Relaxed structures from a DFT study of C on Si's site near the interface of nitrided SiO2 on 4H-SiC(11-20)

They can include metastable forms and reference structures, such as a clean host or a free molecule. Learned potentials proposed many of the starting structures, and made any amorphous part.

A periodic cell (C69H4N12O60Si106), relaxed in HSE06:
251
Lattice="10.6618 0 0 0 10.0772 0 0.2082 1.0451 27.3764" pbc="T T T"
Si 2.632 0.164 0.619
C 2.722 2.123 0.585
Si 8.016 0.396 0.745
Si 0.948 2.873 0.661
Si 9.951 5.38 0.698
Si 6.198 7.807 0.729
C 6.304 9.681 0.722
Si 6.261 2.842 0.805
Si 4.591 5.274 0.802
Si 0.94 7.835 0.788
N 7.846 2.142 0.935
N 0.873 4.634 0.872
N 6.21 4.592 0.92
N 4.631 7.024 0.93
N 10.018 7.127 0.922
N 1.007 9.596 0.875
C 8.935 4.657 2.138
C 3.621 9.646 2.142
Si 0.077 0.227 2.19
Si 5.377 0.252 2.217
C 0.039 2.116 2.151
Si 3.581 2.732 2.219
Si 8.91 2.766 2.194
C 3.581 4.629 2.238
Si 1.818 5.261 2.219
Si 7.165 5.272 2.214
C 1.88 7.141 2.232
C 7.21 7.159 2.164
Si 3.65 7.739 2.225
Si 8.985 7.787 2.197
C 8.965 9.689 2.17
C 5.344 2.133 2.264
Si 2.721 0.204 3.723
Si 8.071 0.235 3.745
C 2.692 2.103 3.741
Si 0.918 2.738 3.736
Si 9.824 5.269 3.737
Si 6.302 7.784 3.742
C 6.289 9.676 3.74
C 8.064 2.137 3.765
Si 6.272 2.753 3.776
C 0.936 4.631 3.761
C 6.286 4.646 3.772
Si 4.496 5.26 3.775
C 4.522 7.161 3.78
C 9.835 7.17 3.762
Si 0.961 7.779 3.765
C 0.941 9.672 3.754
Si 0.063 0.223 5.293
Si 5.396 0.223 5.28
C 0.051 2.117 5.287
C 5.382 2.118 5.299
Si 3.601 2.734 5.286
Si 8.941 2.745 5.301
C 3.606 4.624 5.301
C 8.942 4.635 5.282
Si 1.83 5.257 5.295
Si 7.168 5.268 5.299
C 1.846 7.154 5.296
C 7.181 7.161 5.281
Si 3.624 7.781 5.301
Si 8.954 7.784 5.295
C 3.617 9.67 5.274
C 8.948 9.673 5.284
C 2.718 2.115 6.829
C 8.05 2.119 6.837
Si 0.943 2.738 6.826
Si 6.273 2.743 6.83
C 0.945 4.627 6.831
C 6.278 4.632 6.831
Si 4.501 5.259 6.833
Si 9.835 5.262 6.822
C 4.51 7.155 6.836
C 9.842 7.155 6.828
Si 0.956 7.778 6.828
Si 6.285 7.782 6.814
C 0.951 9.667 6.833
C 6.281 9.67 6.816
Si 2.725 10.299 6.821
Si 8.058 10.302 6.822
C 7.177 7.156 8.341
Si 5.39 10.303 8.349
C 5.383 2.118 8.358
C 10.717 2.111 8.365
Si 3.608 2.739 8.371
Si 8.941 2.737 8.373
C 3.611 4.628 8.367
C 8.944 4.626 8.359
Si 1.837 5.256 8.363
Si 7.17 5.263 8.36
C 1.847 7.151 8.356
Si 3.619 7.779 8.369
Si 8.954 7.776 8.359
C 3.615 9.669 8.362
C 8.95 9.666 8.357
Si 0.064 10.295 8.375
C 2.719 2.112 9.918
C 8.046 2.115 9.912
Si 0.939 2.727 9.906
Si 6.27 2.744 9.891
C 0.947 4.616 9.898
C 6.279 4.632 9.893
Si 9.834 5.245 9.897
Si 4.505 5.261 9.898
C 9.856 7.14 9.89
C 4.513 7.158 9.907
Si 0.969 7.769 9.891
Si 6.288 7.784 9.869
C 0.956 9.659 9.922
C 6.282 9.671 9.873
Si 2.731 10.293 9.911
Si 8.059 10.3 9.89
C 5.39 2.133 11.424
C 10.709 2.096 11.438
C 3.632 4.638 11.438
C 8.93 4.612 11.438
Si 1.841 5.235 11.43
Si 7.16 5.268 11.423
C 1.849 7.143 11.421
C 7.191 7.164 11.375
Si 8.967 7.781 11.403
C 8.948 9.665 11.414
Si 5.407 10.307 11.406
Si 3.599 2.745 11.461
Si 8.926 2.708 11.469
Si 3.649 7.775 11.461
C 3.62 9.673 11.455
Si 10.724 10.277 11.471
Si 9.842 5.265 12.944
Si 6.398 7.796 12.948
C 6.303 9.675 12.934
C 2.666 2.12 13.041
Si 0.878 2.666 13.019
Si 6.271 2.751 12.979
C 0.928 4.595 12.973
C 6.297 4.656 13.012
Si 4.506 5.271 12.998
C 4.617 7.152 13.028
C 9.831 7.19 13.001
Si 0.994 7.77 12.975
Si 8.091 10.205 13.004
Si 2.716 10.313 13.003
C 8.033 2.069 13.055
C 0.965 9.641 13.068
N 5.23 2.129 14.242
N 2.054 7.094 14.202
N 7.565 7.181 14.154
C 8.99 7.732 14.223
N 10.544 1.897 14.31
N 3.494 4.607 14.296
N 9.022 9.305 14.253
Si 1.891 5.368 14.386
Si 7.321 5.429 14.421
Si 5.367 10.443 14.358
Si 9.002 2.729 14.54
Si 3.65 2.857 14.459
C 9.02 4.646 14.525
Si 3.623 7.808 14.467
C 3.672 9.672 14.472
Si 10.565 10.189 14.55
O 9.579 7.236 15.409
H 3.165 10.024 15.38
O 6.37 10.123 15.572
O 0.891 5.252 15.691
H 8.414 2.272 15.817
O 6.486 5.096 15.762
Si 9.956 5.643 15.792
O 4.191 7.316 15.904
O 3.172 2.52 15.995
O 0.408 9.85 16.088
O 4.189 4.695 17.07
Si 5.76 5.098 17.184
Si 6.385 10.024 17.156
O 9.52 5.403 17.331
Si 3.362 3.349 17.393
Si 4.623 7.607 17.43
O 5.117 9.134 17.595
O 7.753 9.36 17.624
Si 0.522 9.987 17.714
O 6.384 1.42 17.764
O 5.819 6.585 17.799
O 1.924 3.617 18.042
O 0.424 1.472 18.076
O 6.452 4.012 18.148
O 1.933 9.443 18.287
O 3.397 7.347 18.444
O 4.239 2.569 18.515
O 10.062 9.205 18.595
Si 5.851 2.611 18.68
Si 0.909 2.734 18.939
Si 9.859 5.155 18.892
Si 8.512 9.342 19.037
O 10.248 3.62 19.205
O 0.458 6.079 19.326
Si 2.736 8.511 19.343
O 8.619 5.578 19.852
O 7.884 8.102 19.853
O 3.959 9.292 20.046
O 8.259 10.659 19.952
O 6.341 2.424 20.19
O 1.679 2.293 20.29
O 1.8 7.919 20.525
Si 0.666 6.804 20.759
Si 8.437 6.91 20.771
Si 7.195 1.284 20.954
O 9.908 7.423 21.241
Si 4.536 9.84 21.443
O 6.108 10.248 21.432
O 3.678 1.093 21.717
Si 2.29 1.897 21.719
O 1.027 5.727 21.917
O 7.476 6.639 22.029
O 8.033 2.017 22.13
O 1.157 1.006 22.469
O 4.303 8.685 22.548
O 2.641 3.191 22.633
O 9.671 4.146 22.675
O 6.99 4.259 22.969
Si 8.309 3.316 23.063
Si 0.176 5.18 23.185
Si 6.834 5.842 23.294
O 5.3 6.37 23.529
Si 4.935 7.944 23.831
O 10.181 6.389 24
O 6.394 8.571 24.066
Si 1.009 10.871 24.064
Si 2.314 3.411 24.201
O 1.206 4.566 24.257
O 10.122 10.756 24.438
O 1.885 9.614 24.532
O 8.563 2.808 24.585
O 7.682 6.032 24.671
O 1.64 2.08 24.815
O 7.554 10.543 25.044
O 3.595 3.75 25.108
Si 9.093 6.687 25.135
O 3.994 8.259 25.122
O 8.885 8.286 25.075
Si 8.885 1.357 25.208
Si 7.427 8.955 25.216
Si 2.832 9.194 25.77
Si 4.041 3.988 26.64
O 9.53 6.138 26.594
O 6.896 8.408 26.633
O 3.38 10.501 26.625
O 9.166 1.334 26.793
H 0.416 3.61 26.801
O 1.884 8.38 26.8
O 5.59 3.466 26.853
O 4.115 5.613 26.87
H 5.974 11.072 27.209

A periodic cell (C69H4N12O60Si106, charge -1, net moment 1 μB), relaxed in HSE06:
251
Lattice="10.6618 0 0 0 10.0772 0 0.2082 1.0451 27.3764" pbc="T T T"
Si 2.633 0.168 0.622
C 2.721 2.13 0.584
Si 8.014 0.404 0.745
Si 0.948 2.881 0.661
Si 9.951 5.386 0.697
Si 6.2 7.814 0.734
C 6.303 9.688 0.72
Si 6.261 2.851 0.806
Si 4.59 5.283 0.805
Si 0.94 7.841 0.792
N 7.845 2.15 0.928
N 0.874 4.642 0.87
N 6.21 4.601 0.918
N 4.63 7.033 0.929
N 10.016 7.134 0.919
N 1.006 9.603 0.872
C 0.037 2.125 2.147
C 8.933 4.665 2.133
C 3.619 9.655 2.142
Si 0.075 0.235 2.191
Si 5.375 0.26 2.219
Si 3.579 2.741 2.221
Si 8.908 2.774 2.192
C 3.58 4.638 2.237
Si 1.817 5.27 2.222
Si 7.163 5.281 2.217
C 1.878 7.15 2.235
C 7.209 7.168 2.167
Si 3.65 7.749 2.228
Si 8.984 7.795 2.2
C 8.963 9.698 2.168
C 5.342 2.142 2.261
Si 2.718 0.214 3.726
Si 8.068 0.245 3.747
C 2.689 2.113 3.737
Si 0.915 2.748 3.737
Si 9.821 5.28 3.737
Si 6.3 7.795 3.748
C 6.286 9.687 3.739
C 8.06 2.147 3.758
Si 6.269 2.763 3.776
C 0.933 4.641 3.758
C 6.283 4.657 3.769
Si 4.494 5.271 3.778
C 4.519 7.171 3.78
C 9.832 7.181 3.762
Si 0.958 7.79 3.771
C 0.938 9.683 3.752
Si 0.058 0.235 5.297
Si 5.392 0.234 5.284
C 0.046 2.129 5.281
C 5.377 2.129 5.291
Si 3.596 2.746 5.286
Si 8.936 2.757 5.298
C 3.602 4.636 5.296
C 8.937 4.647 5.275
Si 1.825 5.269 5.297
Si 7.163 5.279 5.301
C 1.841 7.167 5.298
C 7.176 7.173 5.282
Si 3.619 7.793 5.306
Si 8.95 7.796 5.301
C 3.613 9.681 5.272
C 8.944 9.684 5.283
C 2.711 2.128 6.821
C 8.043 2.132 6.823
Si 0.937 2.752 6.826
Si 6.267 2.755 6.828
C 0.939 4.641 6.824
C 6.271 4.644 6.825
Si 4.495 5.272 6.835
Si 9.829 5.276 6.822
C 4.503 7.168 6.836
C 9.835 7.169 6.83
Si 0.949 7.793 6.837
Si 6.28 7.794 6.823
C 0.945 9.681 6.832
C 6.276 9.682 6.814
Si 2.719 10.312 6.825
Si 8.053 10.314 6.828
C 5.374 2.13 8.345
C 8.937 4.642 8.347
C 7.169 7.168 8.345
C 10.71 2.128 8.355
Si 3.6 2.752 8.368
Si 8.933 2.751 8.365
C 3.603 4.642 8.358
Si 1.828 5.273 8.364
Si 7.163 5.276 8.361
C 1.836 7.169 8.362
Si 3.61 7.794 8.377
Si 8.946 7.793 8.373
C 3.607 9.683 8.358
C 8.943 9.68 8.356
Si 5.384 10.314 8.355
Si 10.718 10.311 8.383
C 2.707 2.128 9.903
C 8.038 2.122 9.882
Si 0.927 2.746 9.907
Si 6.265 2.75 9.881
C 0.937 4.638 9.885
C 6.269 4.642 9.882
Si 4.497 5.275 9.896
Si 9.824 5.274 9.891
C 4.499 7.171 9.91
C 9.841 7.166 9.902
Si 0.952 7.797 9.909
Si 6.279 7.796 9.884
C 0.945 9.683 9.924
C 6.276 9.679 9.872
Si 2.72 10.308 9.914
Si 8.056 10.306 9.907
C 5.373 2.128 11.393
C 10.7 2.125 11.434
Si 8.909 2.741 11.435
Si 3.593 2.756 11.445
C 8.918 4.627 11.4
C 3.615 4.655 11.42
Si 1.83 5.274 11.418
Si 7.148 5.276 11.423
C 1.822 7.178 11.443
C 7.176 7.172 11.386
Si 8.95 7.802 11.442
C 3.613 9.685 11.449
C 8.936 9.681 11.434
Si 5.406 10.304 11.417
Si 3.628 7.793 11.473
Si 10.706 10.3 11.495
Si 6.25 2.758 12.935
C 0.943 4.626 12.936
Si 9.84 5.225 12.915
C 6.318 9.684 12.945
C 2.676 2.136 13.011
C 7.999 2.16 12.957
Si 0.907 2.735 13.001
C 6.244 4.633 12.977
Si 4.483 5.283 12.985
C 9.796 7.128 13.02
C 4.596 7.164 13.032
Si 0.94 7.798 13.025
Si 6.398 7.789 12.978
Si 2.692 10.325 12.992
Si 8.106 10.343 13.036
C 0.938 9.68 13.082
N 5.23 2.128 14.219
N 7.505 7.005 14.151
N 2.024 7.098 14.23
C 8.909 7.332 14.231
N 10.669 2.095 14.343
N 3.486 4.614 14.289
Si 5.35 10.442 14.343
Si 3.652 2.86 14.437
Si 7.27 5.285 14.407
Si 1.878 5.365 14.377
N 8.987 9.997 14.386
Si 9.008 2.668 14.482
C 8.998 4.566 14.476
Si 3.594 7.821 14.469
C 3.647 9.683 14.457
Si 10.566 10.399 14.565
O 9.506 7.024 15.442
H 3.139 10.04 15.361
O 6.283 10.085 15.594
O 0.895 5.156 15.68
H 8.399 2.283 15.768
O 6.46 4.926 15.764
Si 9.94 5.458 15.795
O 4.175 7.339 15.912
O 3.175 2.513 15.976
O 0.503 9.946 16.076
O 4.166 4.678 17.1
Si 5.748 5.044 17.183
Si 6.387 9.999 17.16
O 9.537 5.177 17.346
Si 3.35 3.318 17.381
Si 4.641 7.587 17.43
O 7.763 9.337 17.604
O 5.841 6.549 17.747
O 5.146 9.099 17.666
Si 0.547 9.982 17.691
O 6.405 1.395 17.777
O 1.919 3.58 18.056
O 0.421 1.439 18.163
O 6.42 3.993 18.205
O 1.95 9.416 18.282
O 4.228 2.516 18.495
O 3.436 7.318 18.476
O 10.082 9.17 18.556
Si 5.836 2.571 18.685
Si 9.871 5.074 18.914
Si 0.943 2.696 18.989
Si 8.536 9.309 19.002
O 10.302 3.579 19.346
O 0.443 6.058 19.304
Si 2.746 8.492 19.34
O 7.909 8.064 19.822
O 8.623 5.529 19.857
O 8.273 10.613 19.946
O 3.938 9.297 20.073
O 6.314 2.36 20.201
O 1.774 2.257 20.307
O 1.802 7.889 20.515
Si 0.666 6.776 20.736
Si 8.444 6.877 20.751
Si 7.204 1.233 20.942
O 9.911 7.386 21.24
O 6.134 10.187 21.444
Si 4.556 9.805 21.462
Si 2.344 1.873 21.746
O 3.728 1.065 21.799
O 1.032 5.698 21.897
O 7.475 6.62 22.014
O 8.039 1.988 22.115
O 1.184 1.002 22.484
O 4.314 8.637 22.554
O 2.677 3.178 22.651
O 9.67 4.129 22.665
Si 8.312 3.29 23.041
O 6.994 4.237 22.956
Si 0.179 5.162 23.166
Si 6.846 5.82 23.282
O 5.313 6.341 23.543
Si 4.943 7.914 23.844
O 10.194 6.374 23.989
O 6.398 8.547 24.079
Si 1.026 10.865 24.076
Si 2.323 3.405 24.208
O 1.202 4.546 24.244
O 10.139 10.747 24.448
O 1.901 9.605 24.54
O 8.566 2.79 24.568
O 7.7 6.009 24.657
O 1.656 2.073 24.831
O 7.567 10.527 25.033
O 3.597 3.762 25.116
Si 9.107 6.67 25.123
O 4.001 8.242 25.133
O 8.892 8.269 25.067
Si 8.892 1.347 25.204
Si 7.437 8.94 25.219
Si 2.844 9.185 25.781
Si 4.042 3.997 26.647
O 9.541 6.135 26.588
O 6.912 8.409 26.642
O 3.387 10.497 26.63
O 9.162 1.338 26.789
H 0.421 3.62 26.798
O 1.887 8.379 26.806
O 5.591 3.476 26.852
O 4.115 5.622 26.872
H 5.971 11.078 27.207

A periodic cell (C69H4N12O60Si106, charge -2), relaxed in HSE06:
251
Lattice="10.6618 0 0 0 10.0772 0 0.2082 1.0451 27.3764" pbc="T T T"
Si 2.627 0.171 0.617
C 2.713 2.136 0.579
Si 8.002 0.412 0.744
Si 0.94 2.889 0.66
Si 9.943 5.393 0.696
Si 6.19 7.821 0.731
C 6.292 9.696 0.715
Si 6.251 2.86 0.805
Si 4.579 5.29 0.803
Si 0.934 7.846 0.79
N 7.836 2.159 0.925
N 6.2 4.611 0.914
N 0.866 4.65 0.869
N 4.619 7.041 0.923
N 10.008 7.141 0.91
N 0.999 9.609 0.863
C 0.029 2.135 2.143
C 8.924 4.676 2.132
C 3.61 9.665 2.137
Si 0.068 0.245 2.186
Si 5.366 0.27 2.216
Si 3.57 2.751 2.221
Si 8.898 2.785 2.193
C 3.571 4.648 2.235
Si 1.807 5.28 2.224
Si 7.154 5.291 2.216
C 1.869 7.16 2.233
C 7.2 7.178 2.16
Si 3.64 7.758 2.227
Si 8.976 7.805 2.195
C 8.954 9.709 2.161
C 5.333 2.153 2.258
Si 2.708 0.227 3.725
Si 8.059 0.258 3.744
C 2.679 2.127 3.735
Si 0.905 2.761 3.739
Si 9.811 5.294 3.742
Si 6.291 7.808 3.745
C 0.928 9.697 3.746
C 6.276 9.701 3.732
C 8.052 2.162 3.756
Si 6.26 2.777 3.777
C 0.923 4.654 3.758
C 6.275 4.671 3.767
Si 4.484 5.284 3.78
C 4.51 7.185 3.775
C 9.822 7.194 3.755
Si 0.948 7.803 3.771
Si 0.048 0.251 5.295
Si 5.382 0.251 5.281
C 5.368 2.147 5.29
C 10.698 2.145 5.279
Si 3.587 2.763 5.29
Si 8.926 2.775 5.302
C 3.593 4.653 5.296
C 8.929 4.665 5.278
Si 1.816 5.285 5.303
Si 7.155 5.296 5.304
C 1.831 7.183 5.295
C 7.166 7.19 5.274
Si 3.609 7.808 5.306
Si 8.941 7.812 5.299
C 3.603 9.698 5.265
C 8.934 9.701 5.271
C 2.702 2.147 6.821
C 8.036 2.153 6.825
Si 0.927 2.771 6.831
Si 6.259 2.776 6.833
C 0.931 4.66 6.827
C 6.264 4.665 6.826
Si 4.487 5.291 6.84
Si 9.82 5.299 6.835
C 4.492 7.188 6.83
C 9.824 7.191 6.82
Si 0.937 7.809 6.84
Si 6.27 7.813 6.819
C 0.936 9.7 6.824
C 6.266 9.702 6.803
Si 2.709 10.33 6.824
Si 8.044 10.334 6.819
C 5.366 2.152 8.346
C 7.159 7.191 8.329
C 8.933 9.703 8.333
Si 5.373 10.336 8.348
C 10.702 2.148 8.357
Si 3.592 2.775 8.375
Si 8.926 2.782 8.377
C 3.596 4.663 8.361
C 8.932 4.668 8.36
Si 1.819 5.296 8.376
Si 7.158 5.3 8.371
C 1.823 7.189 8.361
Si 3.595 7.813 8.378
Si 8.94 7.81 8.382
C 3.598 9.704 8.35
Si 10.707 10.33 8.381
C 2.702 2.15 9.907
C 8.03 2.163 9.894
Si 0.922 2.774 9.912
Si 6.256 2.785 9.889
C 0.932 4.661 9.895
C 6.267 4.664 9.887
Si 4.496 5.298 9.905
Si 9.815 5.316 9.925
C 4.49 7.195 9.899
C 9.813 7.199 9.903
Si 0.921 7.803 9.919
Si 6.272 7.816 9.873
C 0.942 9.697 9.911
C 6.266 9.71 9.857
Si 2.709 10.328 9.911
Si 8.049 10.346 9.874
C 7.152 7.18 11.35
C 10.701 2.142 11.43
C 5.371 2.176 11.41
C 3.625 4.676 11.433
Si 1.829 5.28 11.442
Si 7.158 5.307 11.438
C 1.827 7.181 11.436
C 3.597 9.71 11.44
C 8.945 9.749 11.359
Si 5.38 10.35 11.396
Si 3.585 2.786 11.46
Si 8.913 2.766 11.469
C 8.932 4.662 11.457
Si 3.623 7.807 11.471
Si 8.893 7.877 11.541
Si 10.707 10.319 11.467
Si 6.405 7.839 12.933
C 6.27 9.724 12.901
Si 8.061 10.263 12.939
C 8.009 2.127 13.014
C 2.655 2.151 13.032
Si 0.864 2.714 13.02
Si 6.27 2.807 12.973
C 0.932 4.635 12.965
C 6.311 4.703 13.029
Si 4.525 5.314 12.998
Si 9.844 5.33 13.011
C 4.593 7.196 13.014
C 9.857 7.219 13.015
Si 0.967 7.779 13.026
Si 2.691 10.34 13
C 0.95 9.667 13.061
C 8.681 8.047 13.618
N 7.521 7.23 14.147
N 5.23 2.153 14.231
N 2.049 7.085 14.242
N 8.982 9.441 14.177
N 10.529 1.937 14.286
N 3.529 4.625 14.283
Si 5.349 10.467 14.328
Si 3.656 2.885 14.445
Si 1.906 5.346 14.411
Si 8.985 2.769 14.512
Si 7.392 5.5 14.465
Si 3.609 7.822 14.468
C 3.653 9.693 14.463
Si 10.521 10.228 14.52
C 9.061 4.663 14.575
H 3.146 10.054 15.366
O 6.326 10.108 15.557
O 1.043 4.94 15.72
H 8.383 2.252 15.762
O 6.493 5.11 15.77
O 4.211 7.359 15.916
O 3.174 2.53 15.982
Si 10.116 5.463 16.012
O 9.946 6.985 16.123
O 0.388 9.91 16.063
O 4.195 4.687 17.104
Si 6.415 10.008 17.128
Si 5.773 5.093 17.184
Si 3.371 3.329 17.387
O 9.692 4.655 17.42
Si 4.655 7.615 17.438
O 7.775 9.318 17.58
O 6.474 1.408 17.737
O 5.158 9.137 17.652
Si 0.506 9.937 17.674
O 5.831 6.574 17.817
O 0.432 1.407 18.143
O 1.966 3.534 18.134
O 6.458 4.007 18.168
O 1.933 9.39 18.228
O 4.285 2.508 18.462
O 3.455 7.345 18.487
Si 5.888 2.578 18.641
O 10.083 9.15 18.599
Si 1.01 2.597 19.038
Si 9.936 4.88 18.974
Si 8.527 9.233 18.985
O 0.458 5.955 19.313
Si 2.714 8.501 19.321
O 10.436 3.463 19.609
O 7.903 7.96 19.766
O 8.655 5.405 19.859
O 8.253 10.521 19.955
O 3.863 9.354 20.085
O 6.355 2.342 20.164
O 1.91 2.055 20.279
O 1.767 7.872 20.481
Si 0.663 6.728 20.707
Si 8.447 6.778 20.701
Si 7.205 1.196 20.92
O 9.897 7.315 21.213
O 6.117 10.169 21.43
Si 4.545 9.768 21.474
Si 2.369 1.8 21.777
O 1.055 5.695 21.91
O 3.744 0.995 21.968
O 7.467 6.557 21.975
O 8.046 1.954 22.097
O 1.16 0.979 22.498
O 4.335 8.541 22.512
O 2.655 3.148 22.641
O 9.665 4.126 22.665
Si 8.319 3.259 23.019
O 6.989 4.191 22.952
Si 0.183 5.153 23.158
Si 6.855 5.778 23.262
O 5.326 6.297 23.557
Si 4.948 7.87 23.834
O 10.21 6.368 23.994
O 6.396 8.523 24.069
Si 1.021 10.843 24.088
Si 2.315 3.384 24.201
O 1.193 4.522 24.243
O 8.575 2.763 24.548
O 1.905 9.586 24.542
O 10.139 10.712 24.474
O 7.716 5.979 24.633
O 1.654 2.054 24.837
O 7.56 10.509 25.026
O 3.587 3.755 25.11
Si 9.109 6.653 25.115
O 4.004 8.229 25.119
O 8.882 8.25 25.065
Si 8.886 1.327 25.201
Si 7.428 8.923 25.213
Si 2.852 9.173 25.78
Si 4.032 4.001 26.641
O 9.534 6.13 26.588
O 6.897 8.407 26.638
O 3.387 10.491 26.628
O 9.145 1.34 26.787
O 5.583 3.484 26.848
H 0.414 3.629 26.795
O 1.891 8.375 26.809
O 4.106 5.626 26.867
H 5.962 11.086 27.2
